{"formula": "Co5PtAl6", "sg": "Cmmm", "xc": "PET-OMat-S (machine-learned potential)", "energy of formation [eV/atom]": -0.65}
{"formula": "molybdenum trisulfide", "sg": "Pnma, orthorhombic", "case": "+1.2% biaxial strain parallel to (001)", "xc": "rev-vdW-DF2", "hole mass (harmonic mean over directions) [m_e]": 1.015, "energy relative to the unstrained cell [meV/atom]": 1.064, "mean in-plane stress, positive in tension [GPa]": 0.714}